{"compound": "ZrTa₃N₆", "space_group": "#11", "method": "r2SCAN meta-GGA", "magnetic moment per atom [Bohr magnetons per atom]": 0.00}
{"compound": "Cs₂Li₂HfSe₄", "space_group": "#21", "method": "r2SCAN+rVV10", "magnetic moment per atom [Bohr magnetons per atom]": 0.00}
{"compound": "TiSn₂S₄", "space_group": "#55", "method": "r2SCAN+rVV10", "magnetic moment per atom [Bohr magnetons per atom]": 0.00}
{"compound": "RbBaVS₄", "space_group": "#11", "method": "r2SCAN+rVV10", "magnetic moment per atom [Bohr magnetons per atom]": 0.00}